First-principles data

Compound, System, Functional, Remark, Transition level above valence band of amorphous InGaZnO4 (0/-1) [eV]
oxygen-vacancy–nitrogen complex near the interface of an amorphous SiO2 film on amorphous InGaZnO4, 5.6 Å from interface 1 on the amorphous SiO2 side, DFT-r2SCAN, one site in one model; one charge is only metastable; the same calculation in HSE06 missed its lab check, 1.96